## gas-phase reaction BCl2(OtBu) → BCl(OtBu) + Cl
PBE0-D3(BJ) results
remark: not checked against measurements
bond dissociation enthalpy at 298 K: 485.7 kJ/mol
ΔS_rxn at 298 K and 1 bar: 148 J/(mol K)

## low-density amorphous InGaZnO4 (5.53 g/cm³), O atom (bonded to 1 In, 2 Ga and 1 Zn; 3.76 Å from the defect) at an O vacancy holding one H (charge +1; as H on metal; the missing O was bonded to 1 Ga and 3 Zn; nearest metals Ga at 1.9 Å, Zn at 2.1 Å, Zn at 2.7 Å, Zn at 3.3 Å and Zn at 3.4 Å)
LAK on r2SCAN geometries results
remark: such values missed their lab check; a learned potential made the glass
C_Q(¹⁷O): -2.78 MHz

## a-SiO2 (4.1 OH/nm²), bis(tert-butylimido)bis(dimethylamido)molybdenum adsorbed on a full inhibitor layer of acetic acid (bound by AcOH + OH* → C2H3O2* + H2O; 3.4 per nm²), 1.45 nm² cell
rev-vdW-DF2//r2SCAN+rVV10 results
remark: not checked against measurements; one patch of a glass that a learned potential made; the slab has a lower form
energy of molecular adsorption, with negative values meaning bound: -0.77 eV

## H2O adsorbed on bare monoclinic ZrO2(-111), coverage 0.75 per nm², intact
r2SCAN+rVV10 results
remark: at best metastable, as a reacted form is lower in r2SCAN+rVV10
E_slab+ads − E_slab − E_ads,free: -1.34 eV